Computed values

Calculations on the gas-phase protolysis Ni(dmap)2 + N2H4 → Ni(NH2NH)(dmap) + Hdmap (Hdmap: 1-dimethylamino-2-propanol, dmap: 1-dimethylamino-2-propoxide) with ωB97X-D3(BJ) yield a Ni-O distance (reacting bond in the first reactant) of 1.84 Å, a Ni-O Mayer bond order (reacting bond in the first reactant) of 1.19, a Hirshfeld charge on the Ni in the first reactant of 0.17 e, a H-N distance (reacting bond in the second reactant) of 1.02 Å and a H-N Mayer bond order (reacting bond in the second reactant) of 0.99. With ωB97X-D3(BJ), we obtain for the reactant complex of the gas-phase ligand exchange Ni(acac)2 + AlH(CH3)2 → NiH(acac) + Al(acac)(CH3)2 (triplet; acac: acetylacetonate) a Ni-O distance (bond that the reaction breaks) of 2.01 Å, a Ni-O Mayer bond order (bond that the reaction breaks) of 0.71, a Al-H distance (bond that the reaction breaks) of 1.60 Å, a Al-H Mayer bond order (bond that the reaction breaks) of 0.96, a Ni-H distance (bond that the reaction forms) of 3.98 Å and a Ni-H Mayer bond order (bond that the reaction forms) of 0.00.